DFT results

A neutral As vacancy (next to 1 Al and 3 Ga) in Ga2Al2As3Sb (space group P3m1) (32-atom cell, from the pure elements) was studied in r2SCAN meta-GGA (remark: doubtful), where its defect formation energy equals 3.40 eV.

Within vdW-DF2, the (010) surface plane of barium lanthanum sulfide Ba3LaS4 (space group No. 13) (slab thickness = 8.7 Å) is found to have a density of states within about 0.2 eV of the Fermi level of 0.436 states/eV per atom.

V3S2 (space group I4/mmm) was studied in r2SCAN+rVV10, where its energy of formation equals -0.89 eV/atom.

Within PET-OMat-S (machine-learned potential), the silver aluminum gallium telluride Ag2AlGaTe4 (space group No. 4) is found to have a bulk modulus of 32 GPa.